First-principles data

Calculations on a surface W atom (bonded to 10 W, and to 2 C and N of the adsorbate; level with the adsorbate-free surface's top heavy atom) beside intact adsorbed imidazole on bare W(110) (coverage 0.88 per nm²) with r2SCAN+rVV10 yield a min. W-W bond distance of 2.67 angstrom, a largest bonded W–W distance of 3.37 angstrom, a shortest W(surface)–C(adsorbate) bond length of 2.15 angstrom, a W-C bond length to adsorbate (max) of 2.26 angstrom and a tungsten–nitrogen bond distance to the adsorbate of 2.27 angstrom.